First-principles data

DFT (PBEsol) predicts that BaAlAu2Zn (I-4m2) has a volume of 22.3 Å³/atom.